Calculated properties

Within DFT-PBEsol, a (100)-oriented surface of TaNb<sub>2</sub>Al<sub>9</sub> in C2/m, monoclinic (8.5 Å thick layer) is found to have a density of states within about 0.2 eV of the Fermi level of 0.815 states/eV per atom.